Calculated properties

vdW-DF3-opt2 gives P8Se3S [Cm] a mixing enthalpy with respect to P21/m P2Se and P21/m P2S of 0.051 meV/atom.